A Cl atom (bonded to Nb; one of 2 alike) of intact adsorbed NbCl5 on Ru(0001)-(2×2) with 0.25 ML of O in hcp sites (adsorption density 0.99 nm⁻²) was studied in RPBE ΔSCF on r²SCAN+rVV10 geometries (remark: not checked against measurements), where its core-level Cl 2p3/2 binding-energy shift (relative to Cl bonded to Nb in gaseous NbCl5, a mean over 5 such atoms, after adding the adsorbate-free surface's work function) equals -3.08 eV. A Cl atom (in Cl2OW; bonded to W) of reacted WOCl4 (split into Cl2OW (on Co and Si), Cl (on Si) and Cl (on Co and Si)) on Si-terminated bare CoSi2(111) surface (outermost trilayer Si-Co-Si) (adsorption density 0.91 nm⁻²) was studied in PBEsol ΔSCF on r²SCAN+rVV10 geometries (remark: not checked against measurements; other products may be lower), where its core-level Cl 2p3/2 binding-energy shift (relative to Cl bonded to W in gaseous WOCl4, after adding the adsorbate-free surface's work function) equals -2.80 eV. Within PBEsol ΔSCF on r²SCAN+rVV10 geometries, a Cl atom (bonded to Al of the surface; accepting an H bond from O) of reacted SiH2Cl2 (split into ClH3OSi (with OH from the slab, with no bond to the surface) and Cl (on Al)) on hydroxylated (0001) surface of α-Al2O3 with OH coverages of 5.1 nm⁻² (terminal) and 5.1 nm⁻² (bridging) (adsorption density 0.73 nm⁻²) (remark: not checked against measurements; other products may be lower) is found to have a core-level Cl 2p3/2 binding-energy shift (relative to Cl bonded to Si in gaseous SiH2Cl2) of -1.91 eV. Within r²SCAN ΔSCF on r²SCAN+rVV10 geometries, a Cl atom (in ClH2Si; bonded to Si) of reacted SiH2Cl2 (split into ClH2Si (on Si) and Cl (on Si)) on Si(111)-2×2 with adatoms plus rest atoms, clean (adsorption density 0.65 nm⁻²) (remark: not checked against measurements; the real surface's full reconstruction is left out; other products may be lower) is found to have a core-level Cl 2p3/2 binding-energy shift (relative to Cl bonded to Si in gaseous SiH2Cl2) of -2.01 eV, an initial-state part of the Cl 2p3/2 shift (relative to Cl bonded to Si in gaseous SiH2Cl2) of -0.12 eV and a final-state (screening) part of the Cl 2p3/2 shift (relative to Cl bonded to Si in gaseous SiH2Cl2) of -1.89 eV. A Cl atom (bonded to Ta, and to Hf of the surface) of intact adsorbed TaCl5 on surface-fluorinated (-111)-oriented monoclinic HfO2 (fluorine areal density 18.3 nm⁻²) (adsorption density 0.76 nm⁻²) was studied in r²SCAN ΔSCF on r²SCAN+rVV10 geometries (remark: not checked against measurements; the surface is metastable, as it has a lower form; partly dissociated, with a bond stretched by over 18%; a bond of the surface opens), where its core-level Cl 2p3/2 binding-energy shift (relative to Cl bonded to Ta in gaseous TaCl5, a mean over 5 such atoms) equals 0.19 eV, its initial-state part of the Cl 2p3/2 shift (relative to Cl bonded to Ta in gaseous TaCl5, a mean over 5 such atoms) equals 1.03 eV and its final-state (screening) part of the Cl 2p3/2 shift (relative to Cl bonded to Ta in gaseous TaCl5, a mean over 5 such atoms) equals -0.84 eV. Within RPBE ΔSCF on r²SCAN+rVV10 geometries, a Cl atom (in Cl4Mo; bonded to Mo, and to 2 Cu of the surface; one of 2 alike) of the adsorbed product of the step MoCl5 → MoCl4* + Cl* on clean (110) surface of copper (adsorption density 0.93 nm⁻²) (remark: not checked against measurements; the product may have lower forms) is found to have a core-level Cl 2p3/2 binding-energy shift (relative to Cl bonded to H in gaseous HCl, after adding the adsorbate-free surface's work function) of -4.25 eV. Within r²SCAN ΔSCF on r²SCAN+rVV10 geometries, a Cl atom (in ClH2Si; bonded to Si, and to Zr of the surface) of the adsorbed product of the step O-H* + SiH2Cl2 → O-SiH2Cl* + HCl on hydroxylated m-ZrO2(-111) slab with 4.5 bridge-bonded OH per nm² of surface (adsorption density 0.75 nm⁻²) (remark: not checked against measurements; the product may have lower forms) is found to have a core-level Cl 2p3/2 binding-energy shift (relative to Cl bonded to Si in gaseous SiH2Cl2) of -3.09 eV, an initial-state part of the Cl 2p3/2 shift (relative to Cl bonded to Si in gaseous SiH2Cl2) of -1.37 eV and a final-state (screening) part of the Cl 2p3/2 shift (relative to Cl bonded to Si in gaseous SiH2Cl2) of -1.72 eV. A Cl atom (bonded to Si, and to Ti of the surface; one of 2 alike) of intact adsorbed SiCl2 on bare (100) face of TiN (adsorption density 0.86 nm⁻²) was studied in RPBE ΔSCF on r²SCAN+rVV10 geometries (remark: not checked against measurements), where its core-level Cl 2p3/2 binding-energy shift (relative to Cl bonded to Si in gaseous SiCl2, after adding the adsorbate-free surface's work function) equals -3.55 eV. Within r²SCAN ΔSCF on r²SCAN+rVV10 geometries, a Cl atom (bonded to Si; accepting an H bond from O) of intact adsorbed SiHCl3 on (0001)-oriented wurtzite-phase ZnO, surface-hydroxylated to 5.6 bridging OH groups/nm² (adsorption density 0.92 nm⁻²) (remark: not checked against measurements; the slab has an unscreened polarization field; at best metastable, as a reacted form is lower; a bond of the surface opens) is found to have a core-level Cl 2p3/2 binding-energy shift (relative to Cl bonded to Si in gaseous SiHCl3) of -4.43 eV, an initial-state part of the Cl 2p3/2 shift (relative to Cl bonded to Si in gaseous SiHCl3) of -2.96 eV and a final-state (screening) part of the Cl 2p3/2 shift (relative to Cl bonded to Si in gaseous SiHCl3) of -1.47 eV. A Cl atom (bonded to Al, and to W of the surface; one of 2 alike) of intact adsorbed AlCl3 on clean (110) surface of tungsten (adsorption density 0.88 nm⁻²) was studied in RPBE ΔSCF on r²SCAN+rVV10 geometries (remark: not checked against measurements; at best metastable, as a reacted form is lower), where its core-level Cl 2p3/2 binding-energy shift (relative to Cl bonded to Al in gaseous AlCl3, after adding the adsorbate-free surface's work function) equals -2.64 eV. A Cl atom (in C2H6ClO3Si; bonded to Si) of the adsorbed product of the step O-SiMe2Cl* + O3 → O-SiMeCl(OOOMe)* (earlier: SiMe2Cl2 binds at O-H and loses Cl as HCl) on α-cristobalite SiO2(101) surface with 4.9 single silanol groups per nm² (adsorption density 0.61 nm⁻²) was studied in HSE06 ΔSCF on r²SCAN+rVV10 geometries (remark: not checked against measurements; the product may have lower forms), where its core-level Cl 2p3/2 binding-energy shift (relative to Cl bonded to Si in gaseous SiMe2Cl2) equals -0.22 eV. Within PBEsol ΔSCF on r²SCAN+rVV10 geometries, a Cl atom (in Cl3W; bonded to W, and to 2 Rh of the surface) of the adsorbed product of the step WCl4* → WCl3* + Cl* (earlier: WCl5 dissociates at its bond to Cl) on clean (111) surface of rhodium (adsorption density 1.01 nm⁻²) (remark: not checked against measurements; the product may have lower forms) is found to have a core-level Cl 2p3/2 binding-energy shift (relative to Cl bonded to H in gaseous HCl, after adding the adsorbate-free surface's work function) of -3.15 eV. Within RPBE ΔSCF on r²SCAN+rVV10 geometries, a Cl atom (bonded to Al, and to 2 Co of the surface) of intact adsorbed AlMe2Cl on clean (0001) surface of cobalt (adsorption density 1.19 nm⁻²) (remark: not checked against measurements; partly dissociated, with a bond stretched by over 18%; at best metastable, as a reacted form is lower) is found to have a core-level Cl 2p3/2 binding-energy shift (relative to Cl bonded to Al in gaseous AlMe2Cl, after adding the adsorbate-free surface's work function) of -1.71 eV. A Cl atom (in Cl4Ta; bonded to Ta, and to Ru of the surface) of reacted TaCl5 (split into Cl4Ta (on Al and Ru) and Cl (on Al and Ru)) on bare RuAl(110) (coverage 1.00 per nm²) was studied in r²SCAN ΔSCF on r²SCAN+rVV10 geometries (remark: not checked against measurements; other products may be lower), where its core-level Cl 2p3/2 binding-energy shift (relative to Cl bonded to Ta in gaseous TaCl5, a mean over 5 such atoms, after adding the adsorbate-free surface's work function) equals -2.43 eV, its initial-state part of the Cl 2p3/2 shift (relative to Cl bonded to Ta in gaseous TaCl5, a mean over 5 such atoms, after adding the adsorbate-free surface's work function) equals 0.00 eV and its final-state (screening) part of the Cl 2p3/2 shift (relative to Cl bonded to Ta in gaseous TaCl5, a mean over 5 such atoms, after adding the adsorbate-free surface's work function) equals -2.43 eV. Within HSE06 ΔSCF on r²SCAN+rVV10 geometries, a Cl atom (bonded to Si, and to Si of the surface) of intact adsorbed SiCl4 on β-Si3N4 (10-10) surface without adsorbates (adsorption density 0.76 nm⁻²) (remark: not checked against measurements; at best metastable, as a reacted form is lower) is found to have a core-level Cl 2p3/2 binding-energy shift (relative to Cl bonded to Si in gaseous SiCl4) of 0.63 eV. A Cl atom (bonded to Ti; one of 4 alike) of intact adsorbed TiCl4 on AlN(10-10), with one NH2 on each top Al and one H on each top N (coverage 1.08 per nm²) was studied in r²SCAN ΔSCF on r²SCAN+rVV10 geometries (remark: not checked against measurements), where its core-level Cl 2p3/2 binding-energy shift (relative to Cl bonded to Ti in gaseous TiCl4) equals -3.66 eV, its initial-state part of the Cl 2p3/2 shift (relative to Cl bonded to Ti in gaseous TiCl4) equals -2.48 eV and its final-state (screening) part of the Cl 2p3/2 shift (relative to Cl bonded to Ti in gaseous TiCl4) equals -1.18 eV. A Cl atom (bonded to Al of the surface) of the adsorbed product of the step SiCl4 → SiCl3* + Cl* on clean (111) surface of aluminum (adsorption density 0.91 nm⁻²) was studied in PBEsol ΔSCF on r²SCAN+rVV10 geometries (remark: not checked against measurements; the product may have lower forms), where its core-level Cl 2p3/2 binding-energy shift (relative to Cl bonded to Si in gaseous SiCl4, after adding the adsorbate-free surface's work function) equals -4.49 eV. Within PBEsol ΔSCF on r²SCAN+rVV10 geometries, a Cl atom (in Cl3Zr; bonded to Zr; one of 2 alike) of the adsorbed product of the step O-H* + ZrCl4 → O-ZrCl3* + HCl on hydroxyl-covered β-Ga2O3(010) slab with 5.8 terminal and 5.8 bridging OH per nm² of surface (adsorption density 0.73 nm⁻²) (remark: not checked against measurements; the product may have lower forms) is found to have a core-level Cl 2p3/2 binding-energy shift (relative to Cl bonded to Zr in gaseous ZrCl4) of -2.74 eV. Within HSE06 ΔSCF on r²SCAN+rVV10 geometries, a Cl atom (bonded to Cl, and to Ga of the surface) of intact adsorbed Cl2 on bare (10-10) face of GaN (adsorption density 1.01 nm⁻²) (remark: not checked against measurements; at best metastable, as a reacted form is lower; less sure, as electrons probably drifted into a level that the hole pulls down) is found to have a core-level Cl 2p3/2 binding-energy shift (relative to Cl bonded to Cl in gaseous Cl2) of -2.98 eV. Within r²SCAN ΔSCF on r²SCAN+rVV10 geometries, a Cl atom (in AlCl2; bonded to Al; one of 2 alike) of the adsorbed product of the step O-H* + AlCl3 → O-AlCl2* + HCl on Ge(100)-(2×1), with one OH and one H on each dimer, and every OH on the same side of the row (coverage 0.78 per nm²) (remark: not checked against measurements; the product may have lower forms) is found to have a core-level Cl 2p3/2 binding-energy shift (relative to Cl bonded to Al in gaseous AlCl3) of -2.76 eV, an initial-state part of the Cl 2p3/2 shift (relative to Cl bonded to Al in gaseous AlCl3) of -1.55 eV and a final-state (screening) part of the Cl 2p3/2 shift (relative to Cl bonded to Al in gaseous AlCl3) of -1.21 eV.